Computed values

barium osmium oxide (BaOs2O6) [No. 162]
functional: SevenNet-l3i5 (machine-learned potential)
shear modulus (Hill average): 28.86 GPa
Young's modulus (Hill average): 77.58 GPa
elastic constant C11: 179.4 GPa
elastic constant C12: 115.4 GPa
elastic constant C13: 44.19 GPa
elastic constant C33: 81.61 GPa

Co-Ni-Al compound Co2NiAl3 [No. 123]
functional: DFT-r2SCAN
density of states within about 0.4 eV of the Fermi level: 0.512 states/eV per atom

Hf-Mn-Au compound HfMnAu4 [No. 12], shear strain of +1.5% between the [010] and [100] directions
functional: DFT-r2SCAN
remark: without LO-TO splitting
top optical phonon: 185 cm-1

Ba3Ca3SeS5 [No. 8]
functional: DFT-PBEsol
bulk modulus: 51 GPa

RbNaMg2P2 [P4mm]
functional: DFT-r2SCAN
energy of formation: -0.7 eV/atom

AgHg2BSe3S [Pmn21]
functional: DFT-HSE06
highest zone-centre vibration of the computed cell: 654.4 cm⁻¹
energy of mixing from AgHg2BS4 and AgHg2BSe4 in the Pmn21 structure: -5.044 meV/atom

Ti2TaLi [P4/mmm]
functional: optB88-vdW
density of states within about 0.2 eV of the Fermi level: 1.248 states/eV per atom
mean Fermi velocity: 2.419 10⁵ m/s

Mo3S3SeTe2 [Cm]
functional: TASK
remark: doubtful
mean electron mass: 0.81 m_e

lithium scandium telluride (LiScTe2) [No. 166]
functional: r2SCAN-L
energy of formation: -1.3 eV/atom

NS2O [No. 2]
functional: r2SCAN+D3(BJ)
lowest optical phonon at the zone centre (negative if imaginary): 36.89 cm⁻¹

K2PtCl6-type K2RuBr6
functional: OFR2
energy of formation: -1.2 eV/atom

TlGaPAs [No. 160]
functional: PBEsol+D3(BJ)
density of states within about 0.2 eV of the Fermi level: 0.038 states/eV per atom

La-Ni-Ag compound LaNi4Ag [No. 216]
functional: DFT-HSE06
remark: doubtful: it includes the strain energy of another functional's geometry
energy of formation: -0.1 eV/atom

Cd2SeTe [R3m], -1% uniaxial strain along [0001]
functional: DFT-r2SCAN
mean transverse strain: 0.303 %

Cu2PS4 [No. 121], biaxial ε_∥ = -1.2%, (001) plane
functional: MGGAC
computed band gap: 0.0 eV

Zr-Mo-Ir compound ZrMoIr6 [No. 123]
functional: DFT (LDA)
remark: doubtful: it includes the strain energy of another functional's geometry
energy of formation: -0.5 eV/atom